Simulation summary

H-terminated Si0.5Ge0.5(100)-(2×1) (one H per dimer atom), C atom (in CH3; bonded to 3 H, and to Si of the surface; one of 2 alike) of reacted InMe3 (split into CH3In (on Ge) and 2 × CH3 (on Si)), coverage = 0.82/nm2
functional: PBEsol ΔSCF on r2SCAN+rVV10 geometries
remark: not checked against measurements; one random arrangement of the alloy; other products may be lower
E_B(C 1s) − E_B(C 1s, C bonded to 3 H and In in gas-phase InMe3): -0.46 eV

a-InGaZnO4 at a low density of 5.24 g/cm³, O atom (bonded to 2 In and 1 Zn; to 2 In, 1 Ga and 1 Zn without the defect; 3.53 Å from the defect) at an O vacancy holding two H (charge +2; as one H on metal and a hydroxyl; the missing O was bonded to 2 In and 2 Zn; nearest metals Zn at 1.9 Å, Zn at 2.0 Å, In at 2.3 Å, In at 2.7 Å and Ga at 3.5 Å)
functional: r2SCAN
remark: not checked against measurements; a learned potential made the glass; without the cell's charged background, about 0.2 eV higher per unit of positive charge; with the core hole its sign may differ
initial-state ΔBE(O 1s) vs. the O mean in the defect-free film: -0.23 eV
O 1s binding energy shift without final-state effects, relative to the same atom in the absence of the defect: -0.72 eV

reaction Cu(acac)2* → Cu(acac)* + acac* on Al-terminated θ-CuAl2(001) precovered with 21.9 Cu per nm², 1.83 nm² cell, acac: acetylacetonate
functional: optB88-vdW//rev-vdW-DF2
remark: the same calculation in rev-vdW-DF2 missed its lab check on clean surfaces' barriers; the barrier may be far too high, as the path may not begin at the reactant's lowest pose; the surface itself rearranges; counts from the reactant's rearranged layer; the layer is metastable; the clean surface's value is doubtful; it binds differently on the clean surface
change in apparent activation energy relative to the clean surface, both measured from the gas phase: 1.19 eV

amorphous indium gallium oxide with an atomic In:Ga ratio of 3:1, O atom (bonded to 3 In and 1 Ga; 3.06 Å from the defect) at an O vacancy (charge +2; the missing O was bonded to 1 In and 2 Ga; nearest metals Ga at 2.0 Å, Ga at 2.1 Å, In at 2.2 Å, Ga at 3.2 Å and In at 3.2 Å)
functional: r2SCAN
remark: such values missed their lab check; a learned potential made the glass
¹⁷O C_Q: -2.57 MHz
quadrupolar asymmetry: 0.60

fluorinated α-Al2O3(0001), with 15.3 bridging F per nm², recoil ejection of F from the surface, 9.357 eV F recoil perpendicular to and away from the surface, outermost site, 2 F–Al surface bonds, cell area 1.37 nm², 0 K, one run
functional: r2SCAN molecular dynamics
perpendicular kinetic energy E_⊥ of F at 63.84 fs: 1.14 eV

asymmetric 52.2° grain boundary (3 -4 0)/(2 -11 10) (Σ75) in fcc Ir
functional: r2SCAN + Landauer transport
remark: this method missed its lab check
RA product: 0.587 fΩ m²
mean electron reflection probability for incidence from the (3 -4 0) grain: 54.6 %
mean electron reflection probability for incidence from the (2 -11 10) grain: 53.9 %
G/A (Landauer): 0.9253 ×10¹⁵ S/m²

monoclinic Ni3Te2 [No. 11], r2SCAN-optimized geometry with lattice parameters b < a < c
functional: r2SCAN + spin-orbit coupling + Boltzmann transport with a constant mean free path
remark: the same calculation in r2SCAN missed its lab check; a component's sign depends on the scattering that is assumed
direction-averaged ordinary low-field Hall coefficient R_H at 295 K (negative for electrons): 1.12 ×10⁻¹⁰ m³/C

oxidative attack of aqueous HO2⁻ on the Ge–Si bond of the GeH(SiH3)F–SiH3 cluster model of SiGe, 3 extra explicit H2O, [etchant] = 1 M, multistep oxidation pathway
functional: ωB97M-V/C-PCM//B3LYP-D4
remark: this method missed its lab check
G(reactant complex) − G(separated reactants) at 25 °C: 11.0 kJ mol⁻¹
Gibbs free energy of the first intermediate (adduct) relative to the separated reactants at 25 °C: 10.0 kJ mol⁻¹
Gibbs energy of the second intermediate relative to the separated reactants (with the bond whole, 25 °C): -9.1 kJ/mol
Gibbs energy of the third transition state relative to the separated reactants (Ge-O forms, Ge-Si breaks, O-O breaks and H transfer, 25 °C): 10.0 kJ/mol
ΔG(separated reactants → product complex) at 25 °C: -475.0 kJ mol⁻¹

(Lu, Ta) co-doped monoclinic HfO2 (P21/c) with 12.5% Lu and 12.5% Ta on the cation sites, zero pressure, one Hf24Lu4Ta4O64 SQS
functional: r2SCAN
remark: not checked against measurements
min(a_pc, b_pc, c_pc): 5.118 Å
second-longest pseudocubic lattice parameter: 5.191 Å
largest of the three pseudocubic cell lengths: 5.296 Å

the reaction C2H4* + O* → CH2CH* + OH* on Cu(111)
functional: RPBE//rev-vdW-DF2
remark: not checked against measurements
reaction energy with each species adsorbed separately: 0.24 eV

an adlayer of atomic P on Ru(0001), 1.02 nm² cell
functional: optB88-vdW//rev-vdW-DF2
remark: at best metastable in rev-vdW-DF2; a forced packing, past saturation
E_form per adsorbate (mean, 16.7 nm⁻², reference states PH3(g), H2(g)): -0.92 eV
E_form per adsorbate (mean, 17.7 nm⁻², reference states PH3(g), H2(g)): -0.81 eV

amorphous indium gallium zinc oxide with an atomic ratio of In:Ga:Zn = 1:3:2, H atom (neighbours Zn at 1.60 Å (which has 3 O), Ga at 1.95 Å (4 O); nearest O at 2.46 and 2.52 Å) at an O vacancy holding one H (charge 0; as H on metal; the missing O was bonded to 2 Ga and 1 Zn; nearest metals Ga at 1.9 Å, Zn at 1.9 Å, Ga at 2.5 Å, Ga at 3.2 Å and In at 3.4 Å)
functional: HSE06 on r2SCAN geometries
remark: not checked against measurements; a learned potential made the glass; this form is never the stable one in HSE06
isotropic hyperfine constant A_iso of ¹H: 7.9 MHz
smallest-magnitude eigenvalue of the ¹H hyperfine matrix: 6.7 MHz
¹H hyperfine coupling tensor principal component (intermediate in magnitude): 7.2 MHz
¹H HFCC (largest-magnitude principal component): 9.9 MHz